| Formula | Case | Method | Remark | Ec,int from the path's maximum slope, forward direction [MV/cm] | Backward intrinsic coercive field (maximum-slope estimate from the switching path) [MV/cm] |
|---|---|---|---|---|---|
| polar orthorhombic (Pca21) HfO2 with Al on 6.25% of the cation sites and compensating vacancies on 1.56% of the O sites | (111)-oriented film at -2% epitaxial strain, biaxial, one Hf30Al2O63 special quasirandom structure, uniform switching through the Pbcm phase, oxygen ions passing through the cation planes | PBEsol | the same calculation in r2SCAN+rVV10 missed its lab check; the polar phase is strongly distorted; real films switch at far lower fields | 18.5 | 14.9 |
| polar orthorhombic (Pca21) ZrO2 with Sr on 3.12% of the cation sites and compensating vacancies on 1.56% of the O sites | (111) layer under equibiaxial strain of -2%, one Zr31SrO63 special quasi-random cell, domain-wall-free polarization reversal through the tetragonal phase | PBEsol | the same calculation in r2SCAN+rVV10 missed its lab check; real films switch at far lower fields | 7.6 | 6.5 |